At the r²SCAN level, TaRh2B4 in Immm (+0.75% uniaxial strain along [001]) shows a minimum optical phonon frequency ω$_{min}$ at the Γ point (imaginary modes negative) of 111.5 cm-1.